According to r2SCAN+rVV10, Bi4 S3 Te3 (space group R3m, #160) has a centre of gravity of the occupied Te 5p states with respect to the top of the valence band of -2.09 eV, a number of electrons in occupied 3p states per S atom of 4.7 and a centre of gravity of the occupied S 3p states with respect to the top of the valence band of -2.67 eV.
At the DFT (r2SCAN) level, Cu1 Ga1 S1 Se1 (space group I212121, #24) shows a centre of gravity of the occupied Se 4p states with respect to the top of the valence band of -3.80 eV, a number of electrons in occupied 3p states per S atom of 4.7 and a centre of gravity of the occupied S 3p states with respect to the top of the valence band of -4.39 eV.
At the r2SCAN+rVV10 level, Cl6 Cu1 In1 Pb1 (space group P-31c, #163) shows a centre of gravity of the occupied In 5s states with respect to the top of the valence band of -7.93 eV, a number of electrons in occupied 5p states per In atom of 1.4, a number of electrons in occupied 3p states per Cl atom of 5.5 and a centre of gravity of the occupied Cl 3p states with respect to the top of the valence band of -4.21 eV.
At the r2SCAN+rVV10 level, Ac2 I7 K1 (space group Cmmm, #65) shows a centre of gravity of the occupied I 5p states with respect to the top of the valence band of -1.67 eV.